{"compound": "AuBiPF", "space_group": "P3m1", "method": "PBEsol+D3(BJ)", "DOS near E_F (about ±0.2 eV) [states/eV per atom]": 0.505, "mean carrier speed at the Fermi energy [10⁵ m/s]": 5.347}
{"compound": "MgZnTe2", "space_group": "R-3m", "method": "DFT-LDA", "DOS near E_F (about ±0.2 eV) [states/eV per atom]": 0.311, "mean carrier speed at the Fermi energy [10⁵ m/s]": 4.617}